Simulation summary

r2SCAN on HSE06 geometries gives Y on C's site in C [Fd-3m] (charge 0, spin 1/2, about Cs symmetry, nucleus: C with 4 C at 1.50 to 1.59 Å and 1 Y at 2.39 Å, 1.5 Å from the atom with the most spin, mean of 2 alike) a net spin within the atom's Voronoi cell of -0.002 electrons.
DD-PBE0 on HSE06 geometries predicts that the complex formed by a silicon-on-nitrogen antisite and titanium on the silicon site in β-trisilicon tetranitride (charge +2, spin 3/2, on the N site with 3 Si at a mean 1.74 Å, about Cs symmetry, nucleus: Si with 4 N at 1.71 to 1.78 Å, 3.09 Å from the atom with the most spin, mean of 2 alike) (remark: the ground state is unsure) has a net spin within the atom's Voronoi cell of 0.009 electrons.
HSE06 hybrid DFT gives manganese on the silicon site in zinc blende SiGe (an ordered alloy, charge -1, spin 2, about Cs symmetry, nucleus: Si with 4 Ge at 2.36 to 2.41 Å, 3.99 Å from the atom with the most spin, mean of 2 alike) (remark: may be spin-contaminated) a net spin within the atom's Voronoi cell of 0.014 electrons, a spin-up minus spin-down s occupation in the atom's PAW sphere of 0.002 electrons and an atomic p spin population ρ_p (PAW sphere) of 0.004 electrons.
DD-PBE0 on HSE06 geometries predicts that the complex formed by zirconium on the hafnium site and a vacant oxygen site in ferroelectric orthorhombic hafnium(IV) oxide (charge +1, spin 1/2, on the O site with 3 Hf at a mean 2.10 Å, about C1 symmetry, nucleus: Hf with 6 O at 2.01 to 2.22 Å, 3.92 Å from the atom with the most spin) (remark: the electron may be partly the host's own) has a net spin within the atom's Voronoi cell of 0.138 electrons.
DD-PBE0 on HSE06 geometries gives the complex formed by tungsten on the hafnium site and a vacant oxygen site in hafnium zirconate [Pc, monoclinic] (polar orthorhombic phase, Hf and Zr in alternate (001) planes, charge +3, spin 1/2, on the O site with 2 Hf and 2 Zr at a mean 2.19 Å, about C1 symmetry, nucleus: Zr with 7 O at 2.03 to 2.32 Å, 3.4 Å from the atom with the most spin) a net spin within the atom's Voronoi cell of 0.010 electrons.
HSE06 hybrid DFT predicts that silver at a substitutional site in diamond-cubic germanium (at the measured lattice, charge -2, spin 1/2, about Cs symmetry, nucleus: Ge with 4 Ge at 2.44 to 2.46 Å, 2.44 Å from the atom with the most spin, mean of 2 alike) (remark: probably depends on the cell's size; sensitive to the k-mesh) has a net spin within the atom's Voronoi cell of 0.031 electrons, a spin-up minus spin-down s occupation in the atom's PAW sphere of 0.002 electrons, an atomic p spin population ρ_p (PAW sphere) of 0.011 electrons and a d contribution to the site's PAW-sphere spin magnetisation of 0.003 electrons.
r2SCAN on HSE06 geometries predicts that the complex formed by carbon on the nitrogen site and silicon on the aluminum site in wurtzite aluminium nitride [P6_3mc, hexagonal] (charge +1, spin 1/2, about Cs symmetry, nucleus: Al with 4 N at 1.88 to 1.94 Å, 2.95 Å from the atom with the most spin) has a net spin within the atom's Voronoi cell of -0.001 electrons.
r2SCAN on HSE06 geometries predicts that molybdenum on the silicon site in 3C-carborundum (3C polytype, charge 0, spin 1, about Td symmetry, nucleus: Mo with 4 C at 2.03 Å, part of the defect and with the most spin) has a net spin within the atom's Voronoi cell of 1.519 electrons.
PBEsol on HSE06 geometries gives gallium on the phosphorus site in zinc blende indium monophosphide [F-43m, cubic] (charge +3, spin 1/2, about Cs symmetry, nucleus: In with 4 P at 2.54 to 2.59 Å, 5.72 Å from the atom with the most spin, mean of 2 alike) (remark: this charge is never the stable one) a net spin within the atom's Voronoi cell of 0.018 electrons.
HSE06 hybrid DFT predicts that the complex formed by chlorine on the oxygen site and lanthanum on the zirconium site in baddeleyite (zirconium(IV) oxide) (charge +1, spin 1/2, on the O site with 3 Zr at a mean 2.09 Å, about C1 symmetry, nucleus: La with 6 O at 2.25 to 2.46 Å and 1 Cl at 2.84 Å, part of the defect, 3.75 Å from the atom with the most spin) (remark: this charge is never the stable one) has a net spin within the atom's Voronoi cell of 0.000 electrons.
r2SCAN on HSE06 geometries gives the complex formed by zinc on the tin site and a hydrogen interstitial in cassiterite (tin(IV) oxide) (charge 0, spin 1/2, about C1 symmetry, nucleus: Sn with 6 O at 1.99 to 2.16 Å, 2.16 Å from the atom with the most spin) a net spin within the atom's Voronoi cell of -0.007 electrons.
PBEsol on HSE06 geometries predicts that Cd on Ga's site next to Si on Ga's site in wurtzite GaN [P63mc] (charge +1, spin 1/2, about C1 symmetry, nucleus: Si with 4 N at 1.74 to 1.80 Å, part of the defect, 3.92 Å from the atom with the most spin) has a net spin within the atom's Voronoi cell of 0.000 electrons.
DD-PBE0 on HSE06 geometries predicts that the complex formed by gallium on the magnesium site and scandium on the magnesium site in rock salt magnesium monoxide (charge +1, spin 1/2, about C2v symmetry, nucleus: Sc with 6 O at 2.09 to 2.12 Å, part of the defect, 3.07 Å from the atom with the most spin) (remark: this charge is never the stable one) has a net spin within the atom's Voronoi cell of 0.001 electrons.
HSE06 hybrid DFT predicts that niobium on the gallium site in zinc blende gallium monophosphide (charge +1, spin 1/2, about D2d symmetry, nucleus: Ga with 4 P at 2.35 to 2.41 Å, 3.88 Å from the atom with the most spin, mean of 4 alike) has a net spin within the atom's Voronoi cell of -0.001 electrons, an atomic p spin population ρ_p (PAW sphere) of -0.002 electrons and a d contribution to the site's PAW-sphere spin magnetisation of -0.001 electrons.
DD-PBE0 on HSE06 geometries predicts that the complex formed by tin at a substitutional site and a cobalt interstitial in diamond cubic elemental silicon [Fd-3m, cubic] (charge +1, spin 1, about C2v symmetry, nucleus: Co with 9 Si at 2.40 to 2.77 Å and 1 Sn at 2.85 Å, part of the defect and with the most spin) has a net spin within the atom's Voronoi cell of 1.601 electrons.
DD-PBE0 on HSE06 geometries predicts that lanthanum on the hafnium site in hafnon (hafnium(IV) silicate) (charge 0, spin 1/2, about C1 symmetry, nucleus: Hf with 8 O at 2.03 to 2.30 Å, 2.09 Å from the atom with the most spin) (remark: the defect's images may have set the spin's place) has a net spin within the atom's Voronoi cell of -0.013 electrons.